Computed values

r²SCAN+rVV10 run on 1T-NbSe2 (P-3m1), Zn substituting for Nb, 1 in 9 finished: electronic DOS in a window of about ±0.4 eV centered on the Fermi energy = 0.451 states/eV per atom
r²SCAN+D3(BJ) run on Y2AgZn3Ga4 (P-4m2, #115), substitutional indium on the zinc site (4-fold site), 1/12 substitution finished: electronic DOS in a window of about ±0.4 eV centered on the Fermi energy = 0.300 states/eV per atom
hybrid DFT (HSE06) run on Pt3B2 (R-3c, #167), substitutional carbon on the boron site, 1/16 substitution finished: electronic DOS in a window of about ±0.4 eV centered on the Fermi energy = 0.130 states/eV per atom
HSE12s run on Zr3SSe3Te2 (P3m1, #156), substitutional phosphorus on the tellurium site (site 1 of 2), 1/8 substitution finished: electronic DOS in a window of about ±0.4 eV centered on the Fermi energy = 0.126 states/eV per atom
DFT (r2SCAN) run on Cu6GaO8 (I4/mmm, #139), substitutional gold on the copper site, 1/12 substitution finished: electronic DOS in a window of about ±0.4 eV centered on the Fermi energy = 0.419 states/eV per atom
hybrid DFT (HSE06) run on ScZr6N8 (Fm-3m, #225), neutral nitrogen interstitial, 30-atom host supercell finished: electronic DOS in a window of about ±0.4 eV centered on the Fermi energy = 0.148 states/eV per atom
r²SCAN+SOC run on TiTaSn4 (I4/mcm) finished: electronic DOS in a window of about ±0.4 eV centered on the Fermi energy = 0.571 states/eV per atom
HISS run on Sc2Hf2N3 (P-1, #2) finished: electronic DOS in a window of about ±0.4 eV centered on the Fermi energy = 0.245 states/eV per atom
hybrid DFT (HSE06) run on W3MoCu2Al10 (P4/mmm, #123), substitutional germanium on the aluminum site (next to 6 Al, 2 Cu, 1 Mo and 3 W), 1/20 substitution finished: electronic DOS in a window of about ±0.4 eV centered on the Fermi energy = 0.129 states/eV per atom
WC run on Sc2Hf3Co2 (P-1, #2) finished: electronic DOS in a window of about ±0.4 eV centered on the Fermi energy = 1.122 states/eV per atom
DFT (r2SCAN) run on CrRh (P4/mmm, #123) finished: electronic DOS in a window of about ±0.4 eV centered on the Fermi energy = 0.971 states/eV per atom
TM run on Mg3RuPd2Sn3 (P-62m, #189), substitutional germanium on the tin site, 1/9 substitution finished: electronic DOS in a window of about ±0.4 eV centered on the Fermi energy = 0.433 states/eV per atom